Computed values

When HfFeGa5 [P4/mmm] (-2.4% uniaxial strain along [100]) is calculated with DFT (PBEsol), the density of states N(E) averaged over approximately EF ± 0.2 eV is 0.352 states/eV per atom, the total energy per atom referenced to zero strain is 5.517 meV/atom and the axial stress under uniaxial loading (tensile positive) is -4.743 GPa.
When Ga2In2N3Sb [R3m] (at p = 16 GPa) is calculated with HSE06 hybrid DFT (remark: doubtful), the density of states N(E) averaged over approximately EF ± 0.2 eV is 0.079 states/eV per atom.
When LaAuGa2 [R-3m] is calculated with r2SCAN meta-GGA, the density of states N(E) averaged over approximately EF ± 0.2 eV is 0.427 states/eV per atom and the average Fermi velocity is 6.146 10⁵ m/s.
When Co3CuTi2 [R-3m] is calculated with AM05, the density of states N(E) averaged over approximately EF ± 0.2 eV is 1.433 states/eV per atom, the electron spin polarization in an energy window around EF is -26.97 % and the largest single-site spin moment (m_max) is 0.449 μ_B.
When Hf4InGeN2 [P-6m2] is calculated with HSEsol, the density of states N(E) averaged over approximately EF ± 0.2 eV is 0.301 states/eV per atom.
When NiSn4 [I4/mmm] is calculated with SCAN, the density of states N(E) averaged over approximately EF ± 0.2 eV is 0.455 states/eV per atom.
When CSZr2 MAX phase ((10-10) plane strained biaxially by +3%) is calculated with r2SCAN meta-GGA, the density of states N(E) averaged over approximately EF ± 0.2 eV is 0.207 states/eV per atom, the total energy per atom referenced to zero strain is 29.96 meV/atom and the average in-plane stress (σxx + σyy)/2 (tensile > 0) is 9.889 GPa.
When AlCo2Si2 [P-3m1] is calculated with DFT-LDA, the density of states N(E) averaged over approximately EF ± 0.2 eV is 0.282 states/eV per atom.